Within r2SCAN+rVV10//rev-vdW-DF2, the loss of one H atom from adsorbed CH₃OH to the Mo(321) surface, leaving CH₃O* and H*, at a CH₂CHCH₂ precoverage of 2.7 per nm² (surface cell area 1.11 nm²) (remark: the same calculation in rev-vdW-DF2 missed its lab check on clean surfaces' barriers) is found to have an activation barrier from the adsorbed reactant of 0.25 eV and an energy of the transition state less that on the clean surface, both relative to the gas of 0.20 eV. Within optB88-vdW//rev-vdW-DF2, the conversion of adsorbed Ru(acac)2(CO)₂ into adsorbed Ru(acac)2(CO) plus adsorbed CO on Ru(0001) covered beforehand with 15.7 Zn per nm² (1.59 nm² cell, acac: acetylacetonate) (remark: the same calculation in rev-vdW-DF2 missed its lab check on clean surfaces' barriers) is found to have an activation barrier from the adsorbed reactant of 1.68 eV and an energy of the transition state relative to the gas-phase reactant of 1.00 eV. CH₃NH₂_ads → CH₃_ads + NH₂_ads on ScSi(010) (Sc/Si-term., c < a < b) was studied in rev-vdW-DF2 (remark: this method missed its lab check), where its activation barrier from the adsorbed reactant equals 1.40 eV and its energy of the transition state relative to the gas-phase reactant equals 0.23 eV. Within r2SCAN+rVV10//rev-vdW-DF2, cleavage of iodine from surface-bound SiI₂N(CH₃)₂, with SiIN(CH₃)₂ and I both staying adsorbed, on Mo₅Si₃(110) terminated by silicon (remark: the same calculation in rev-vdW-DF2 missed its lab check) is found to have an activation barrier from the adsorbed reactant of 0.12 eV. the reaction Ti(N(CH3)2)2Cl2* → Ti(N(CH3)2)2Cl* + Cl* on Si-terminated C54-TiSi2(111) precovered with 8.8 Si per nm² (surface cell area 1.36 nm²) was studied in RPBE//rev-vdW-DF2 (remark: DFT didn't follow the whole path; the reactant is unbound in this method, so this means little), where its activation barrier from the adsorbed reactant equals 0.27 eV. Within rev-vdW-DF2, the reaction CoCp(CO)2* → Co(cyclo[CCHCHCHCH])(CO)2* + H* on Si-terminated CoSi2(111) precovered with 5.4 CH3 per nm² (surface cell area 1.49 nm²) (remark: this method missed its lab check on clean surfaces' barriers; the surface itself rearranges) is found to have an activation barrier from the adsorbed reactant of 0.94 eV and an energy of the transition state relative to the gas-phase reactant of -0.26 eV. cleavage of ZrF₂* into ZrF* + F* on a D0₂₃ ZrAl₃(110) slab terminated by Al was studied in rev-vdW-DF2 (remark: this method missed its lab check; the saddle has no imaginary mode on a rigid slab), where its activation barrier from the adsorbed reactant equals 0.91 eV. Within optB88-vdW//rev-vdW-DF2, the reaction OCFO* → CFO* + O* on Cu(111) (remark: the same calculation in rev-vdW-DF2 missed its lab check) is found to have an activation barrier from the adsorbed reactant of 1.95 eV. Within rev-vdW-DF2, dissociation of Al(Me-amd)(C₂H₅)* into Al(C₂H₅)* and Me-amd* on NiAl(100) with Al termination (Me-amd: N,N'-dimethylacetamidinate) (remark: this method missed its lab check) is found to have an activation barrier from the adsorbed reactant of 0.80 eV. the dissociation of adsorbed AlH(CH₃)₂ into adsorbed Al(CH₃)₂ and H on Al/Ir-terminated IrAl(110) at a preadsorbed Ir coverage of 15.6 nm⁻² (surface cell area 1.02 nm²) was studied in r2SCAN+rVV10//rev-vdW-DF2 (remark: the same calculation in rev-vdW-DF2 missed its lab check on clean surfaces' barriers; a bond is so stretched that an adsorbate may be little more than its pieces; a pose with a barely broken bond is lower; an adsorbed state may be short-lived; it may split as it lands), where its activation barrier from the adsorbed reactant equals 0.51 eV. the surface reaction CCHCO_ads → CHC_ads + CO_ads over Ir(100) was studied in RPBE//rev-vdW-DF2, where its activation barrier from the adsorbed reactant equals 0.22 eV. Within rev-vdW-DF2, the reaction cod* → cyclo[CCH2CH2CHCHCH2CH2CH]* + H* on Al/Cu-terminated θ-CuAl2(101) (cod: 1,5-cyclooctadiene) (remark: this method missed its lab check) is found to have an activation barrier from the adsorbed reactant of 1.04 eV and an energy of the transition state relative to the gas-phase reactant of 0.38 eV.